Simulation summary

Task: estimate the HSE result for W2TaMo3 (Cmm2) (on the lattice of Ti2TaMo3).
Answer: near-Fermi-level density of states (DOS, window half-width ≈ 0.2 eV) 0.359 states/eV per atom